{"formula": "CaAl₂TiO₆", "sg": "No. 155", "xc": "MACE-MPA-0 (machine-learned potential)", "remark": "without LO-TO splitting", "highest phonon wavenumber at q = 0 (without LO–TO splitting) [1/cm]": 786}
{"formula": "Ta₃NbRu₄", "sg": "No. 139", "case": "+3.6% uniaxial strain along [001]", "xc": "PBE", "lattice parameter a [Å]": 4.282, "lattice parameter c [Å]": 14.17, "crystal density [g/cm^3]": 13.29, "mean nearest-neighbor separation [Å]": 2.741, "shortest Ru–neighbor distance in the first coordination shell [Å]": 2.702, "maximum first-shell Ru–neighbour separation r_max [Å]": 3.306}
{"formula": "cesium bromide", "sg": "No. 221", "case": "on the lattice of TlBr", "xc": "PBE0", "calculated minimum direct band gap [eV]": 7.261, "experimental value": "unstrained CsBr (CsCl type, Pm-3m): band gap 7.3 eV (mostly low-temperature values)"}
{"formula": "Tl2BiSbS4", "sg": "C2/m", "case": "+4.5% shear strain between [100] and [010]", "xc": "PBEsol", "mean nearest-neighbor separation [Å]": 2.824, "shortest S–neighbor distance in the first coordination shell [Å]": 2.745, "maximum first-shell S–neighbour separation r_max [Å]": 3.225}
{"formula": "titanium orthosilicate", "sg": "No. 22", "case": "on the lattice of SnSiO4", "xc": "PBE", "mean nearest-neighbor separation [Å]": 1.710, "⟨d⟩ from the Ti site to its 4 NNs [Å]": 1.835}
{"formula": "CdMgS2", "sg": "P3m1", "xc": "PET-OMat-S (machine-learned potential)", "elastic stiffness c44 [GPa]": 16.98}
{"formula": "PbCd₃Se₂Te₂", "sg": "No. 8", "xc": "MACE-MPA-0 (machine-learned potential)", "VRH shear modulus G [GPa]": 5.37, "isotropic Young's modulus in the Voigt–Reuss–Hill (VRH) scheme [GPa]": 14.55, "Poisson's ratio (Voigt–Reuss–Hill average)": 0.354, "longitudinal sound velocity v_l (polycrystalline) [km s⁻¹]": 2.050, "transverse elastic wave velocity in the polycrystal [km s⁻¹]": 0.973, "θ_D from elastic constants [K]": 99.60}
{"formula": "CdZnO2", "sg": "R3m", "xc": "MACE-MPA-0 (machine-learned potential)", "cell volume per atom [Å³/atom]": 14.6}